Ca10CuAg in I4/mmm by BEEF-vdW -> N(E) within ~0.4 eV of EF 1.077 states/eV per atom